[r2SCAN+rVV10] freestanding (-101)-oriented monoclinic ZrO2 (P21/c) thin film with a thickness of 8 cation layers, 35 Å² surface cell, 1 H2O added to each of the top and bottom faces (remark: not checked against measurements): in-plane surface stress τ in the direction of the 5.23 Å cell vector (positive in tension) = 0.66 N/m, tension-positive surface stress at right angles to the cell's 5.23 Å side = 2.03 N/m, absolute shear surface stress along the 5.23 Å lattice vector = 0.01 N/m